Simulation summary

## hexagonal Ti3ZnN2 in #194
PET-MAD-S 1.6 (machine-learned potential) results
lowest optical phonon at the zone centre (negative if imaginary): 62.67 cm⁻¹

## FeIr6Cu in P4/mmm
DFT (LDA) results
remark: doubtful
lowest optical phonon at the zone centre (negative if imaginary): 96.34 cm⁻¹

## tetragonal UAsSe in #139
SevenNet-l3i5 (machine-learned potential) results
lowest optical phonon at the zone centre (negative if imaginary): 56.88 cm⁻¹

## hexagonal GdAgO2 in #194
SevenNet-l3i5 (machine-learned potential) results
lowest optical phonon at the zone centre (negative if imaginary): 24.74 cm⁻¹